Calculated properties

HSE06-D3(BJ)//r²SCAN+rVV10 with a ωB97M-V cluster correction run on hydroxylated α-cristobalite SiO2(101) (single silanols, 4.9 OH/nm²), reaction O-H* + Ti(OMe)4 → O-Ti(OMe)3* + MeOH (first ligand exchange), simulation cell of area 1.63 nm² (remark: not checked against measurements) finished: reactant E_ad (negative for exothermic adsorption) = -1.10 eV, energy of the separated products relative to the separated reactants = -0.87 eV, reaction energy ΔE_r before product desorption, referenced to the separated reactants = -1.66 eV, desorption energy of the gaseous byproduct = 0.79 eV
transition-state theory with Eckart tunneling on CCSD(T)//ωB97X-D3(BJ) run on the gas-phase protolysis GeH4 + CH3C(O)OH → GeH3OC(CH3)(O) + H2 (remark: the same calculation in ωB97M-V missed its lab check on rates; its basis overbinds saddles with such heavy atoms, so the barrier is probably too low) finished: base-10 logarithm of the limiting high-pressure rate constant k_∞ in cm³ molecule⁻¹ s⁻¹ at 100 °C = -35.3, base-10 logarithm of the limiting high-pressure rate constant k_∞ in cm³ molecule⁻¹ s⁻¹ at 200 °C = -30.6, base-10 logarithm of the limiting high-pressure rate constant k_∞ in cm³ molecule⁻¹ s⁻¹ at 300 °C = -27.5, base-10 logarithm of the limiting high-pressure rate constant k_∞ in cm³ molecule⁻¹ s⁻¹ at 400 °C = -25.3
harmonic transition-state theory on r²SCAN+rVV10//rev-vdW-DF2 run on the reaction CHC(O)CCHO* + O* → CC(O)CCHO* + OH* on Ir(100) (remark: the same calculation in rev-vdW-DF2 missed its lab check on barriers; a lower minimum lies just before the saddle) finished: log10 of the forward rate constant in s⁻¹ at 200 °C, per site at unit coverages = 6.2, log10 of the forward rate constant in s⁻¹ at 300 °C, per site at unit coverages = 7.4, log10 of the forward rate constant in s⁻¹ at 400 °C, per site at unit coverages = 8.2
LAK on r²SCAN geometries run on a-Ga-Zn-O (cation ratio Ga:Zn = 5:1), O atom (bonded to 3 Ga; 3.81 Å from the defect) at an O vacancy holding one H (charge -1; as H on metal; the missing O was bonded to 3 Ga; nearest metals Ga at 1.6 Å, Ga at 2.1 Å, Ga at 2.2 Å, Zn at 3.2 Å and Ga at 3.6 Å) (remark: such values missed their lab check; a learned potential made the glass; metals trap two of the electrons) finished: ¹⁷O quadrupolar coupling constant C_Q = 5.50 MHz
r²SCAN+rVV10//rev-vdW-DF2 run on decomposition of surface-bound N2H4 to surface-bound NH2NH and H on Mo(110) with 2.7 coadsorbed N(CH3)2 per nm², A = 1.12 nm² (remark: not checked against measurements) finished: reaction energy for separately adsorbed reactants and products = -1.58 eV
r²SCAN run on orthorhombic NiGe (nickel monogermanide) (space group #62), isostructural with MnP, with b the shortest axis and c the longest finished: QTAIM atomic charge of Ge surrounded by 6 Ni = 0.18 e, Bader net atomic charge on Ni with 6 Ge and 4 Ni nearest neighbours = -0.18 e
r²SCAN run on a Si vacancy near the interface of Si2N2O on Si(001), 9.0 Å into the Si from interface 2, at a site bonded to 4 Si (remark: one site in one model; the defect moves or rebonds away from this site; the same calculation in HSE06 missed its lab check) finished: trap energy E_T − E_V for the -1/-2 transition, referenced to the Si valence band = 0.71 eV
LDA run on polar orthorhombic (Pca21) HfO2 with Lu on 6.25% of the cation sites and compensating vacancies on 1.56% of the O sites, uniform cation-plane-crossing switching path through Pbcm (oxygen crosses), (111) film, ε_biax = +2%, one quasirandom Hf30Lu2O63 cell (remark: the same calculation in r2SCAN+rVV10 missed its lab check; real films switch at far lower fields) finished: intrinsic E_c from the steepest slope of the path (forward) = 21.8 MV/cm, theoretical intrinsic coercivity from the steepest slope of the polarization-reversal path, backward = 20.6 MV/cm
CCSD(T)//ωB97X-D3(BJ) run on gas-phase dissociative electron attachment e⁻ + SiMe3(OiPr) → SiMe3 + OiPr⁻ (remark: not checked against measurements) finished: thermochemical threshold at 0 K = 3.37 eV
RPBE//r²SCAN+rVV10 run on hydroxylated α-Al2O3(0001) at 15.3 bridging OH per 100 Å², after replacing 5.1 OH per 100 Å² by Br, reaction OH(surface) + HBr(g) → Br(surface) + H2O(g), cell area 1.37 nm² (remark: not checked against measurements; a rebuilt layer, which a real surface needn't reach) finished: mean ΔE_rxn from zero up to this coverage = 0.13 eV
r²SCAN-D4//ωB97X-D3(BJ) run on gas-phase formation of SiCl2(CH3)2 and AlH(CH3)2 from SiHCl2CH3 and Al(CH3)3 via ligand exchange (remark: not checked against measurements) finished: enthalpic barrier at 298 K from infinitely separated reactants along the singlet reaction path = 69.2 kJ mol⁻¹
HSE06 band edges on the r²SCAN+rVV10 line-up run on (0001)-oriented wurtzite Zn0.67Mg0.33O between shorted (111)-oriented copper electrodes, 8 cation layers, ordered zigzag chains of the minority cation, mismatch taken up by straining the fcc Cu, abrupt interfaces, no domain walls (remark: this method missed its lab check; a band edge is near the Fermi level in r2SCAN+rVV10, so carriers may spill into the film) finished: Schottky barrier for electrons Φ_Bn (P away from the contact) = 0.60 eV, electron Schottky barrier height with polarization pointing toward the interface = 0.91 eV, p-type Schottky barrier with polarisation pointing away from the interface = 2.85 eV, hole Schottky barrier height with polarization pointing toward the interface = 2.54 eV